Calculated properties

GaAlTe3 (C2/m) by r²SCAN+rVV10 => magnetic moment per atom 0.00 Bohr magnetons per atom
Al4Au4Ba (I4/m) by DFT (r2SCAN) => magnetic moment per atom 0.00 Bohr magnetons per atom
MnBiTe2I (C2/m) by r²SCAN+rVV10 => volumetric mass density 6.72 g/cm³, cohesive energy 2.96 eV/atom
LuSeCl (P21/c) by DFT (PBE) => heat of formation -1.93 eV/atom
Zr3O (R-3c) by DFT (r2SCAN) => shear modulus 64 GPa, E-modulus 166 GPa
AuLaO3 (Pbcm) by hybrid DFT (HSE06) => calculated E_g 3.51 eV
zinc thioaluminate (ZnAl2S4) (Fd-3m) by hybrid DFT (HSE06) => heat of formation -1.18 eV/atom
Cs2NaTaS4 (Cmc21) by DFT (r2SCAN) => calculated E_g 3.11 eV